{"formula": "Lu2Ta2O7", "sg": "No. 227", "xc": "HSE06+SOC", "intrinsic Seebeck coefficient at 300 K [uV/K]": 41, "intrinsic Seebeck coefficient at 600 K [uV/K]": 26, "intrinsic Seebeck coefficient at 900 K [uV/K]": 36}